## Th6Zn3Ga2Al2Si7 (space group P3m1)
r2SCAN meta-GGA results
bulk modulus: 104 GPa

## Ca2Pd12AgTl (space group Cmme)
BEEF-vdW results
volume: 18 Å³ per atom

## HgCd4Te5 (space group R3m)
r2SCAN+rVV10 results
shear modulus: 14 GPa
Young's modulus: 37 GPa

## KSiTe (space group Fm-3), (111) surface
r2SCAN+rVV10 results
ionization energy: 3.9 eV